At the r²SCAN+D4 level, NOClF4 [Cm] shows a net magnetization of 0.00 μB per atom.
According to r²SCAN, Cs₂Nb₃TcO₁₂ [No. 4] has a net magnetization of 0.00 μB per atom.
According to r²SCAN, LuSbTe [No. 129] has a net magnetization of 0.00 μB per atom.
At the r²SCAN level, U2ScB6C3 [P6/mmm] shows a net magnetization of 0.00 μB per atom.
According to GGA-PBEsol, CaYHg2 [Fm-3m] has a net magnetization of 0.00 μB per atom.
At the r²SCAN level, Re2BeSi [P4mm] shows a net magnetization of 0.00 μB per atom.
According to r²SCAN, CuBe₂AlB₂ [No. 115] has a net magnetization of 0.00 μB per atom.
At the r²SCAN level, V₆OsGe [No. 200] shows a net magnetization of 0.00 μB per atom.
At the r²SCAN level, PdB [No. 63] shows a net magnetization of 0.00 μB per atom.
According to r²SCAN, LiYPd2As2 [P63/mmc] has a net magnetization of 0.00 μB per atom.
According to r²SCAN+D4, LiNb₂Se₄ [No. 58] has a net magnetization of 0.00 μB per atom.
At the r²SCAN level, InTiS2 [R-3m] shows a net magnetization of 0.00 μB per atom.
According to GGA-PBE, In4AsTe4I [Pmm2] has a net magnetization of 0.00 μB per atom.
According to r²SCAN+D4, La2BiO3Br3 [P21/m] has a net magnetization of 0.00 μB per atom.
According to r²SCAN+rVV10, Cs₂K₂TiO₄ [No. 121] has a net magnetization of 0.00 μB per atom.
According to r²SCAN, M-neodymium tantalate (remark: 4f moments left out) has a net magnetization of 0.00 μB per atom.